DFT results

r2SCAN + a Boltzmann size-effect model predicts that LiRh₃ [#44] ((011) surface orientation, [100] transport direction, no grain boundaries, purely diffuse surface scattering) (remark: not checked against measurements; its bulk resistivity comes from a calculation that missed its lab check) has a thin-film resistivity at 295 K (5 nm thick) of 9.98 μΩ cm, a thin-film resistivity at 295 K (10 nm thick) of 8.76 μΩ cm and a thin-film resistivity at 295 K (20 nm thick) of 8.09 μΩ cm. r2SCAN + a Boltzmann size-effect model gives monoclinic CoGe ((101) surface orientation, in-plane transport direction orthogonal to [010], no grain boundaries, purely diffuse surface scattering) (remark: not checked against measurements; its bulk resistivity comes from a calculation that missed its lab check) a thin-film resistivity at 295 K (5 nm thick) of 70.2 μΩ cm, a thin-film resistivity at 295 K (10 nm thick) of 58.4 μΩ cm and a thin-film resistivity at 295 K (20 nm thick) of 52.6 μΩ cm.